Simulation summary

Co₅RuGe₂Si (Amm2) / HISS / density of states within about 0.4 eV of the Fermi level: 0.173 states/eV per atom / spin polarisation near the Fermi level: 7.88 % / largest spin moment on one atom: 1.882 μB
Ca₂ZrO₄ (Pbam), (010) facet, film 4.9 angstroms in thickness / HSEsol (remark: doubtful: it includes the strain energy of another functional's geometry) / surface energy: 1.3 J/m²
Sc₂AgGa (Fm-3m) / r2SCAN+rVV10 / density of states within about 0.4 eV of the Fermi level: 0.694 states/eV per atom
TaWGe2Si2 (P4/mmm), neutral Ge vacancy, 24-atom cell / r2SCAN meta-GGA / mean outward shift of the defect site's first shell of neighbours: -0.024 Å / largest shift of a host atom: 0.113 Å
In₄GaPAs₄ (Cm), (010) facet, film 6.3 angstroms in thickness / DFT (PBEsol) / surface energy: 0.6 J/m²
tetragonal perovskite SrRuO₃ (I4/mcm), Hf atom occupying a Sr lattice site (HfSr), site fraction 1/8 / r2SCAN meta-GGA / density of states within about 0.4 eV of the Fermi level: 0.349 states/eV per atom / spin polarisation near the Fermi level: -91.18 % / net spin moment of the cell: 14 μB / largest spin moment on one atom: 1.101 μB
LaCu₂SnSb, thin film exposing the (110) face, thickness ≈ 9 Å, indexed as {100} in the underlying tetragonal cell, Zn substituted for the outermost Cu / HSE06 hybrid DFT / density of states within about 0.2 eV of the Fermi level: 0.162 states/eV per atom
Hf₃TiPt₁₈In₂ (I4mm) / PET-OMAD-S (machine-learned potential) / transverse speed of sound in a polycrystal: 2.200 km/s / elastic Debye temperature: 293.0 K
NbV₂W₉ (Immm) / r2SCAN meta-GGA / density of states within about 0.4 eV of the Fermi level: 0.426 states/eV per atom / shear modulus (Hill average): 124.9 GPa / Young's modulus (Hill average): 327.2 GPa / Poisson's ratio (Hill average): 0.310 / longitudinal speed of sound in a polycrystal: 5.258 km/s / transverse speed of sound in a polycrystal: 2.759 km/s
Mo₃Ru (Pm-3n), neutral antisite Mo on the Ru sublattice (MoRu), 32-atom supercell / r2SCAN meta-GGA / mean outward shift of the defect site's first shell of neighbours: 0.010 Å / largest shift of a host atom: 0.011 Å
TaCo₇ (Fm-3m), neutral Co-site vacancy (VCo) (next to 12 Co), 32-atom supercell / r2SCAN meta-GGA / density of states within about 0.4 eV of the Fermi level: 0.692 states/eV per atom / spin polarisation near the Fermi level: -71.97 % / largest spin moment on one atom: 2.076 μB
Mg₂La₃Al₇ (R-3m), Zn atom occupying an Al lattice site (ZnAl) (7-fold site), site fraction 1/28 / DFT-LDA / density of states within about 0.4 eV of the Fermi level: 0.392 states/eV per atom
Ba₂AlGa₃O₈ (P3) / SOGGA11 / electron effective mass: 0.49 electron masses
IrPTe (P21/c) / GW (G₀W₀@r2SCAN) / calculated widest gap near the Fermi level: 1.357 eV / calculated gap between filled and empty levels: 1.357 eV
Y₃Ge₂Si₂ (C2/m) / HSE06 hybrid DFT (remark: doubtful: it includes the strain energy of another functional's geometry) / formation energy: -0.8 eV per atom
Zn₂In₂O₅ (R3m), (11-20) facet, film 3.4 angstroms in thickness / MACE-MPA-0 (machine-learned potential) / surface energy: 0.7 J/m²
LaPdGaAl (R3m), (11-20) facet, film 4.2 angstroms in thickness / HSE06 hybrid DFT / calculated band gap: 0.0 eV
Mo₂SeTe₃ (P2/m), isolated sheet, thickness of 4 layers / HSE06 hybrid DFT / calculated band gap: 1.2 eV
Sr₂PtSn₆ (P-3m1) / PET-MAD-S 1.6 (machine-learned potential) (remark: without LO-TO splitting) / highest zone-center phonon: 150 cm⁻¹
ScPtGaAl (Cmc2₁), (110) facet, film 11.5 angstroms in thickness / r2SCAN meta-GGA / work function: 3.4 eV
CrSb3S8 (R-3m) / rVV10 / volume: 23 Å³ per atom
CdHgSSe (P3m1), (11-20) facet, film 4.2 angstroms in thickness / r2SCAN meta-GGA / surface energy: 0.2 J/m²
Cu₅In (P-62m), (10-10) facet, film 11.9 angstroms in thickness / SG4 / work function: 4.4 eV
Li₃Ba₂NbN₄ (C2/c), neutral Ba-site vacancy (VBa), 60-atom supercell / AM05 / net spin moment of the cell: 2.001 μB / largest spin moment on one atom: 0.208 μB
TiCo₂ (Pnma) / r2SCAN meta-GGA (remark: doubtful) / magnetic moment: 0.4 μB per atom
K2MgH4Cr2O10 (P-1), Cl substituting for O (site 2 of 5), 1 in 20 / r2SCAN+rVV10 / net spin moment of the cell: 1 μB / largest spin moment on one atom: 0.752 μB
La2Ir4SbAs3 (P-4m2) / HSE06 hybrid DFT / density of states within about 0.4 eV of the Fermi level: 0.355 states/eV per atom
Ta₇Mo (P4/mmm), Hf atom occupying a Mo lattice site (HfMo), site fraction 1/4 / HSE06 hybrid DFT / density of states within about 0.4 eV of the Fermi level: 0.986 states/eV per atom
NbO (Pm-3m), Rh substituting for Nb, 1 in 12 / r2SCAN meta-GGA / lattice constant a: 4.215 Å / mean distance from the doped site to its 4 nearest neighbours: 2.179 Å / change in volume per atom: -0.165 %
HfTeHI (R3m), neutral antisite I on the Te sublattice (ITe), relative to the pure elements, supercell of 28 atoms / MACE-MPA-0+D3(BJ) (machine-learned potential) / formation energy: -0.6 eV
Pb₆S₅Te (P-3m1), neutral Pb-site vacancy (VPb) (site 2 of 3), 36-atom supercell / HSE06 hybrid DFT (remark: doubtful: a hybrid seldom loses a moment, so this one has probably kept a false state from its start) / calculated widest gap near the Fermi level: 1.096 eV / net spin moment of the cell: 0.000 μB / largest spin moment on one atom: 0.000 μB
Rb₂CoF₄ (I4/mmm), (001) facet, film 20.5 angstroms in thickness / DFT (PBEsol) / work function: 2.4 eV